DFT (r2SCAN) gives an In atom (with a share of the trapped electrons; neighbours O at 2.11, 2.19, 2.23 and 2.33 Å; nearest metal Ga at 2.85 Å; 2.25 Å from the defect) at an O vacancy (charge 0; the missing O was bonded to 2 In, 1 Ga and 1 Zn; nearest metals Ga at 1.5 Å, Zn at 2.2 Å, In at 2.3 Å, In at 2.8 Å and Ga at 3.3 Å) in amorphous InGaZnO4 generated with a cooling rate of 270 K/ps (remark: not checked against measurements; a learned potential made the glass; with the core hole its sign may differ) an In 1s binding energy shift in the initial-state approximation, relative to the In mean in the pristine film of 0.35 eV and a defect-induced initial-state shift in the In 1s binding energy of the same atom of 0.07 eV. DFT (r2SCAN) predicts that an In atom (bonded to 5 O; to 6 O without the defect; 2.44 Å from the defect) at an O vacancy holding one H (charge +1; as H on metal; the missing O was bonded to 1 In and 3 Zn; nearest metals Zn at 1.9 Å, Zn at 2.0 Å, Zn at 2.2 Å, In at 2.4 Å and Zn at 3.0 Å) in a-In-Zn-O (cation ratio In:Zn = 1:1) (remark: not checked against measurements; a learned potential made the glass; without the cell's charged background, about 0.2 eV higher per unit of positive charge; with the core hole its sign may differ) has an In 1s binding energy shift in the initial-state approximation, relative to the In mean in the pristine film of -0.12 eV and a defect-induced initial-state shift in the In 1s binding energy of the same atom of 0.20 eV. DFT (r2SCAN) predicts that an In atom (bonded to 5 O; 3.56 Å from the defect) at an O vacancy (charge +2; the missing O was bonded to 1 In, 1 Ga and 2 Zn; nearest metals Zn at 2.0 Å, Zn at 2.3 Å, In at 2.6 Å, Ga at 2.6 Å and In at 3.3 Å) in amorphous InGaZnO_x (In/Ga/Zn molar ratio 3/1/2) (remark: not checked against measurements; a learned potential made the glass; without the cell's charged background, about 0.2 eV higher per unit of positive charge; with the core hole its sign may differ) has an In 1s binding energy shift in the initial-state approximation, relative to the In mean in the pristine film of -0.03 eV and a defect-induced initial-state shift in the In 1s binding energy of the same atom of -0.41 eV. DFT (r2SCAN) gives an In atom (bonded to 5 O; 2.51 Å from the defect) at an O vacancy (charge 0; the missing O was bonded to 2 In and 2 Zn; nearest metals Zn at 1.6 Å, Zn at 1.9 Å, In at 2.1 Å, In at 2.5 Å and Ga at 3.4 Å) in amorphous In-Ga-Zn oxide (In:Ga:Zn = 2:1:1) (remark: not checked against measurements; a learned potential made the glass; with the core hole its sign may differ) an In 1s binding energy shift in the initial-state approximation, relative to the In mean in the pristine film of 0.38 eV and a defect-induced initial-state shift in the In 1s binding energy of the same atom of 0.24 eV. DFT (r2SCAN) gives an In atom (bonded to 6 O; 2.72 Å from the defect) at interstitial H (charge -1; as a hydroxyl; nearest metals Zn at 2.4 Å, Zn at 2.4 Å, In at 2.7 Å, In at 2.7 Å and Ga at 2.7 Å) in amorphous In-Ga-Zn oxide (In:Ga:Zn = 5:1:3) (remark: not checked against measurements; a learned potential made the glass; it may ionize in a larger cell; metals trap two of the electrons, and in HSE06 such forms are almost never as stable as charge +1; without the cell's charged background, about 0.2 eV higher per unit of positive charge; with the core hole its sign may differ) an In 1s binding energy shift in the initial-state approximation, relative to the In mean in the pristine film of -0.23 eV and a defect-induced initial-state shift in the In 1s binding energy of the same atom of 0.32 eV. DFT (r2SCAN) gives an In atom (bonded to 6 O; to 5 O without the defect; 3.64 Å from the defect) at an O vacancy holding one H (charge -1; as H on metal; the missing O was bonded to 3 In; nearest metals Ga at 1.6 Å, In at 2.1 Å, In at 2.1 Å, In at 2.2 Å and In at 3.9 Å) in amorphous InGaZnO_x (In/Ga/Zn molar ratio 10/1/1) (remark: not checked against measurements; a learned potential made the glass; it may ionize in a larger cell; metals trap two of the electrons, and in HSE06 such forms are almost never as stable as charge +1; without the cell's charged background, about 0.2 eV higher per unit of positive charge; with the core hole its sign may differ) an In 1s binding energy shift in the initial-state approximation, relative to the In mean in the pristine film of 0.33 eV and a defect-induced initial-state shift in the In 1s binding energy of the same atom of 0.16 eV. DFT (r2SCAN) predicts that an In atom (bonded to 4 O; to 5 O without the defect; 2.91 Å from the defect) at an O vacancy (charge 0; the missing O was bonded to 3 In and 1 Zn; nearest metals In at 1.8 Å, Zn at 1.8 Å, In at 2.2 Å, In at 2.9 Å and Zn at 3.7 Å) in amorphous InGaZnO_x (In/Ga/Zn molar ratio 1/1/2) (remark: not checked against measurements; a learned potential made the glass; with the core hole its sign may differ) has an In 1s binding energy shift in the initial-state approximation, relative to the In mean in the pristine film of 0.85 eV and a defect-induced initial-state shift in the In 1s binding energy of the same atom of 0.45 eV. DFT (r2SCAN) gives an In atom (bonded to 5 O; to 6 O without the defect; 2.34 Å from the defect) at an O vacancy (charge +2; the missing O was bonded to 3 In; nearest metals In at 2.3 Å, In at 2.5 Å, In at 3.0 Å, In at 3.2 Å and In at 3.3 Å) in amorphous In-Ga-Zn oxide (In:Ga:Zn = 5:1:6) (remark: not checked against measurements; a learned potential made the glass; includes a lasting rearrangement of the glass; without the cell's charged background, about 0.2 eV higher per unit of positive charge; with the core hole its sign may differ) an In 1s binding energy shift in the initial-state approximation, relative to the In mean in the pristine film of 0.42 eV and a defect-induced initial-state shift in the In 1s binding energy of the same atom of 0.48 eV. DFT (r2SCAN) predicts that an In atom (bonded to 6 O; 2.59 Å from the defect) at interstitial H (charge -1; as a hydroxyl; nearest metals In at 2.6 Å, In at 2.6 Å, Zn at 2.7 Å, In at 2.8 Å and In at 2.8 Å) in amorphous InGaZnO_x (In/Ga/Zn molar ratio 4/1/1) (remark: not checked against measurements; a learned potential made the glass; metals trap two of the electrons, and in HSE06 such forms are almost never as stable as charge +1; without the cell's charged background, about 0.2 eV higher per unit of positive charge; with the core hole its sign may differ) has an In 1s binding energy shift in the initial-state approximation, relative to the In mean in the pristine film of -0.26 eV and a defect-induced initial-state shift in the In 1s binding energy of the same atom of -0.21 eV. DFT (r2SCAN) gives an In atom (bonded to 6 O; to 5 O without the defect; 2.54 Å from the defect) at interstitial H (charge +1; as a hydroxyl; nearest metals In at 2.5 Å, In at 2.7 Å, In at 2.7 Å, In at 2.7 Å and Zn at 2.7 Å) in amorphous InGaZnO_x (In/Ga/Zn molar ratio 2/2/1) (remark: not checked against measurements; a learned potential made the glass; includes a lasting rearrangement of the glass; without the cell's charged background, about 0.2 eV higher per unit of positive charge; with the core hole its sign may differ) an In 1s binding energy shift in the initial-state approximation, relative to the In mean in the pristine film of -0.15 eV and a defect-induced initial-state shift in the In 1s binding energy of the same atom of -0.11 eV. DFT (r2SCAN) gives an In atom (bonded to 6 O; 2.60 Å from the defect) at interstitial H (charge +1; as a hydroxyl; nearest metals In at 2.6 Å, In at 2.6 Å, In at 2.8 Å, In at 2.9 Å and In at 3.1 Å) in amorphous In-Ga-Zn oxide (In:Ga:Zn = 3:1:1) (remark: not checked against measurements; a learned potential made the glass; without the cell's charged background, about 0.2 eV higher per unit of positive charge; with the core hole its sign may differ) an In 1s binding energy shift in the initial-state approximation, relative to the In mean in the pristine film of 0.34 eV and a defect-induced initial-state shift in the In 1s binding energy of the same atom of 0.29 eV. DFT (r2SCAN) gives an In atom (bonded to 5 O and 1 H; to 6 O without the defect; 1.74 Å from the defect) at interstitial H (charge -1; as H on metal; nearest metals Ga at 1.7 Å, In at 1.7 Å, Ga at 2.6 Å, In at 2.9 Å and In at 3.4 Å) in a-In-Ga-O (cation ratio In:Ga = 3:1) (remark: not checked against measurements; a learned potential made the glass; usually not the lowest form at this charge; includes a lasting rearrangement of the glass; without the cell's charged background, about 0.2 eV higher per unit of positive charge; with the core hole its sign may differ) an In 1s binding energy shift in the initial-state approximation, relative to the In mean in the pristine film of 0.07 eV and a defect-induced initial-state shift in the In 1s binding energy of the same atom of -0.13 eV. DFT (r2SCAN) gives an In atom (neighbours O at 2.09, 2.13, 2.19, 2.20 and 2.28 Å; H at 2.00 Å; nearest metal Zn at 2.82 Å; 2.0 Å from the defect) at interstitial H (charge -1; as H on metal; nearest metals In at 2.0 Å, In at 2.1 Å, Zn at 2.4 Å, Zn at 2.6 Å and Zn at 2.7 Å) in amorphous In-Zn oxide (In:Zn = 1:3) (remark: not checked against measurements; a learned potential made the glass; usually not the lowest form at this charge; without the cell's charged background, about 0.2 eV higher per unit of positive charge; with the core hole its sign may differ) an In 1s binding energy shift in the initial-state approximation, relative to the In mean in the pristine film of -0.28 eV and a defect-induced initial-state shift in the In 1s binding energy of the same atom of -0.27 eV. DFT (r2SCAN) gives an In atom (bonded to 6 O; 3.61 Å from the defect) at interstitial H (charge +1; as a hydroxyl; nearest metals In at 2.5 Å, In at 2.7 Å, In at 2.7 Å, In at 2.9 Å and Ga at 2.9 Å) in amorphous In-Ga-Zn oxide (In:Ga:Zn = 3:2:1) (remark: not checked against measurements; a learned potential made the glass; without the cell's charged background, about 0.2 eV higher per unit of positive charge; with the core hole its sign may differ) an In 1s binding energy shift in the initial-state approximation, relative to the In mean in the pristine film of -0.33 eV and a defect-induced initial-state shift in the In 1s binding energy of the same atom of 0.08 eV. DFT (r2SCAN) predicts that an In atom (bonded to 6 O; to 7 O without the defect; 3.52 Å from the defect) at an O vacancy (charge +2; the missing O was bonded to 3 In; nearest metals In at 2.1 Å, In at 2.5 Å, In at 3.3 Å, In at 3.4 Å and In at 3.5 Å) in amorphous In2O3 (remark: not checked against measurements; a learned potential made the glass; includes a lasting rearrangement of the glass; without the cell's charged background, about 0.2 eV higher per unit of positive charge; with the core hole its sign may differ) has an In 1s binding energy shift in the initial-state approximation, relative to the In mean in the pristine film of 0.23 eV and a defect-induced initial-state shift in the In 1s binding energy of the same atom of 0.22 eV. DFT (r2SCAN) gives an In atom (bonded to 5 O; to 6 O without the defect; 3.78 Å from the defect) at an O vacancy holding one H (charge -1; as H on metal; the missing O was bonded to 3 In; nearest metals In at 2.0 Å, In at 2.0 Å, In at 2.2 Å, In at 3.3 Å and In at 3.8 Å) in a-In-Zn-O (cation ratio In:Zn = 2:1) (remark: not checked against measurements; a learned potential made the glass; the structure isn't a minimum in HSE06; it may ionize in a larger cell; metals trap two of the electrons, and in HSE06 such forms are almost never as stable as charge +1; includes a lasting rearrangement of the glass; without the cell's charged background, about 0.2 eV higher per unit of positive charge; with the core hole its sign may differ) an In 1s binding energy shift in the initial-state approximation, relative to the In mean in the pristine film of 0.56 eV and a defect-induced initial-state shift in the In 1s binding energy of the same atom of 0.46 eV. DFT (r2SCAN) gives an In atom (bonded to 5 O; 2.65 Å from the defect) at an O vacancy holding two H (charge 0; as two H on metals; the missing O was bonded to 1 In and 2 Ga; nearest metals Ga at 1.9 Å, Ga at 2.0 Å, In at 2.2 Å, In at 3.5 Å and Ga at 3.7 Å) in a-In-Ga-O (cation ratio In:Ga = 1:1) (remark: not checked against measurements; a learned potential made the glass; with the core hole its sign may differ) an In 1s binding energy shift in the initial-state approximation, relative to the In mean in the pristine film of 0.43 eV and a defect-induced initial-state shift in the In 1s binding energy of the same atom of 0.00 eV. DFT (r2SCAN) gives an In atom (bonded to 5 O; 3.89 Å from the defect) at an O vacancy holding two H (charge +2; as one H on metal and a hydroxyl; the missing O was bonded to 1 In, 1 Ga and 2 Zn; nearest metals Ga at 1.8 Å, Zn at 2.1 Å, In at 2.5 Å, Zn at 2.9 Å and Zn at 3.5 Å) in amorphous InGaZnO_x (In/Ga/Zn molar ratio 4/2/3) (remark: not checked against measurements; a learned potential made the glass; without the cell's charged background, about 0.2 eV higher per unit of positive charge; with the core hole its sign may differ) an In 1s binding energy shift in the initial-state approximation, relative to the In mean in the pristine film of 0.30 eV and a defect-induced initial-state shift in the In 1s binding energy of the same atom of 0.42 eV.